Within PBEsol+D3, the (11-20) surface of Mg2CdZnO4 (P3m1) (8.4 Å film) is found to have an ionization potential of 5.4 eV.